Computed values

1. triclinic Sc3Lu5C6 (P1): DFT (LDA) (remark: doubtful: it includes the strain energy of another functional's geometry) ΔH_mix relative to Sc4C3 (I-43d) and Lu4C3 (I-43d) 12.50 meV per atom
2. monoclinic ScLu3C3 (Cc): r²SCAN+SOC (remark: doubtful: it includes the strain energy of another functional's geometry) ΔH_mix relative to Sc4C3 (I-43d) and Lu4C3 (I-43d) 7.303 meV per atom